Computed values

fragmentation of adsorbed SiBr3N(CH3)2 into N(CH3)2 and SiBr3 adspecies on Si-terminated Mo5Si3(110) | harmonic transition-state theory on optB88-vdW//rev-vdW-DF2 (remark: the same calculation in rev-vdW-DF2 missed its lab check on barriers; only an estimate, as no saddle converged; further bonds break past the saddle) | log10(k_f/s⁻¹) at 200 °C 12.4 | log10(k_f/s⁻¹) at 300 °C 12.3 | log10(k_f/s⁻¹) at 400 °C 12.3 | log10 of the reverse rate constant in s⁻¹ at 300 °C, per site at unit coverages 1.0 | log₁₀ of the surface reaction probability per collision from the gas phase at 300 °C -0.1
NbN (P-6m2), F trapped at a vacancy of N | r2SCAN+rVV10 on rescaled r2SCAN geometries (remark: not checked against measurements) | log₁₀ c_v for 50% F trapping at 100 °C (c_v in vacancies per host atom) -53.8 | log₁₀ c_v for 50% F trapping at 400 °C (c_v in vacancies per host atom) -30.2 | log₁₀ c_v for 50% F trapping at 800 °C (c_v in vacancies per host atom) -19.2
GaN (P63mc), Ca on Ga's site at the threading mixed (a+c) dislocation, Burgers vector 1/3⟨11-23⟩, line along [0001], glide plane (1-100), lowest core structure found, one defect per 10.4 Å of line | dielectric-dependent r2SCAN hybrid on r2SCAN geometries (remark: the same calculation in r2SCAN missed its lab check in Si; may not be converged with the cell's size) | defect–dislocation binding energy for q = -1, positive for attraction 2.70 eV
amorphous oxide with a metal composition of In:Ga:Zn = 1:2:1, Zn atom (bonded to 4 O; 3.86 Å from the defect) at interstitial H (charge -1; as a hydroxyl; nearest metals Ga at 2.4 Å, Ga at 2.4 Å, In at 2.8 Å, Ga at 2.9 Å and Ga at 3.0 Å) | r²SCAN (remark: not checked against measurements; a learned potential made the glass; it may ionize in a larger cell; metals trap two of the electrons, and in HSE06 such forms are almost never as stable as charge +1; includes a lasting rearrangement of the glass; without the cell's charged background, about 0.2 eV higher per unit of positive charge; with the core hole its sign may differ) | initial-state chemical shift of the Zn 1s binding energy from its mean in the defect-free film -0.23 eV | initial-state chemical shift of the Zn 1s XPS binding energy from the same atom's defect-free value 0.22 eV
amorphous oxide with a metal composition of In:Ga:Zn = 10:1:1, In atom (with a share of the trapped electrons; neighbours O at 2.16, 2.18 and 2.19 Å; nearest metal In at 3.20 Å; 1.82 Å from the defect) at an O vacancy (charge 0; the missing O was bonded to 4 In; nearest metals In at 1.8 Å, In at 2.0 Å, In at 2.4 Å, In at 2.7 Å and In at 3.9 Å) | LAK ΔSCF on r2SCAN geometries (remark: not checked against measurements; a learned potential made the glass) | indium 3d core-level binding energy minus its mean value in the film without defects -0.28 eV
α-quartz SiO2 (P3221), Mg on Si's site next to a vacancy of O, net spin 1 μB at charge +1 and 0 μB at charge 0 | HISS (remark: such values missed their lab check) | reorganisation energy λ for q = +1, starting at the q = 0 equilibrium geometry 1.36 eV | S_HR in charge state +1, from the geometry of charge state 0 30 | effective phonon energy ħΩ in charge state +1, along the +1/0 configuration coordinate 37 meV | reorganisation energy λ for q = 0, starting at the q = +1 equilibrium geometry 1.67 eV | S_HR in charge state 0, from the geometry of charge state +1 33 | effective phonon energy ħΩ in charge state 0, along the +1/0 configuration coordinate 45 meV
Si adatom on free-standing monolayer phosphorene | r2SCAN+rVV10 (remark: not checked against measurements) | binding energy of the free neutral atom to the sheet (positive if bound) 2.89 eV
HF2⁻ attack on a Ge(OGeH3)(OH)2-OGeH3 cluster representing GeO2 with Ge–O bond rupture in aqueous medium, associative pathway, 3 additional explicit waters, etchant concentration 1 mol/L | r2SCAN-D4/SMD//B3LYP-D4 (remark: this method missed its lab check) | G_rel of the product complex (25 °C, reference: infinitely separated reactants) -16.4 kJ mol⁻¹